gas-phase insertion pathway from Al(CH3)3 + SiF2 to Al(SiF2CH3)(CH3)2
functional: PBE0-D3(BJ)//ωB97X-D3(BJ)
reaction enthalpy at 298 K: -149.3 kJ/mol

gas-phase reaction cyclo[CH2CHCHCH2CHCHCHCH] → cyclo[CCCH2CHCHCH2CHCH] + H2
functional: ωB97M-V//PBE0-D3(BJ)
remark: not checked against measurements
reaction enthalpy at 298 K: 228.1 kJ/mol

gas-phase insertion pathway from TaF5 + SiH2 to Ta(SiH2F)F4
functional: PBE0-D3(BJ)//ωB97X-D3(BJ)
remark: the same calculation in ωB97M-V missed its lab check on transition metals' reaction enthalpies
reaction enthalpy at 298 K: -186.2 kJ/mol

gas-phase reaction CoF2 → CoF + F
functional: rev-vdW-DF2//PBE0-D3(BJ)
reaction enthalpy at 298 K: 532.4 kJ/mol

gas-phase reaction Zr(MeCp)2Me(OMe) + NH3 → Zr(MeCp)2(NH2)(OMe) + CH4
functional: ωB97M(2)//PBE0-D3(BJ)
remark: not checked against measurements
reaction enthalpy at 298 K: -89.8 kJ/mol

gas-phase ligand-exchange reaction ScCl3 + AlH(CH3)2 → ScHCl2 + Al(CH3)2Cl
functional: CCSD(T)//ωB97X-D3(BJ)
remark: not checked against measurements
reaction enthalpy at 298 K: 51.4 kJ/mol

gas-phase oxidative addition of N2H4 to Co(CO)3 to form Co(NH2)2(CO)3
functional: PBE0-D3(BJ)//ωB97X-D3(BJ)
remark: the same calculation in ωB97M-V missed its lab check on transition metals' reaction enthalpies
reaction enthalpy at 298 K: -51.3 kJ/mol

gas-phase reaction Ga(tBu)Cl2 → GaHCl2 + Me2C=CH2
functional: ωB97M(2)//PBE0-D3(BJ)
remark: not checked against measurements
reaction enthalpy at 298 K: 103.1 kJ/mol

gas-phase reaction SiI3OCH(CH2N(CH3)2)(CH3) → SiI3OCH(CH2NCH3)(CH3) + CH3
functional: PBE0-D3(BJ)
remark: not checked against measurements; a species has a lower, rearranged form
reaction enthalpy at 298 K: 287.2 kJ/mol
reaction entropy at 298 K and 1 bar: 169 J/(mol K)

the gas-phase protolysis Rh(cod)Cp + CH3OH → Rh(CH3O)(cod) + CpH, cod: 1,5-cyclooctadiene
functional: PBE0-D3(BJ)//ωB97X-D3(BJ)
remark: the same calculation in ωB97M-V missed its lab check on transition metals' reaction enthalpies
reaction enthalpy at 298 K: 159.0 kJ/mol

the gas-phase reaction SiCl3(CH2CH2CH3) + cyclo[OSiH2OSiH2OSiH2OSiH2] → SiCl2(CH2CH2CH3)(OSiH2OSiH2OSiH2OSiH2Cl), second reactant: a molecular model of a siloxane ring of four Si; surface modeled: silica
functional: PBE0-D3(BJ)//ωB97X-D3(BJ)
remark: not checked against measurements
reaction enthalpy at 298 K: -33.3 kJ/mol

gas-phase reaction Hf(MeCp)2(CH3)2 + cyclo[OSiH2OSiH2OSiH2] → Hf(OSiH2OSiH2OSiH2CH3)(MeCp)2(CH3), second reactant: a molecular model of a siloxane ring of three Si; surface modeled: silica
functional: ωB97M-V//ωB97X-D3(BJ)
remark: not checked against measurements
reaction enthalpy at 298 K: -112.6 kJ/mol
Gibbs energy of reaction at 100 °C and 1 bar: -52.3 kJ/mol
Gibbs energy of reaction at 200 °C and 1 bar: -34.4 kJ/mol
Gibbs energy of reaction at 300 °C and 1 bar: -16.4 kJ/mol
Gibbs energy of reaction at 400 °C and 1 bar: 1.6 kJ/mol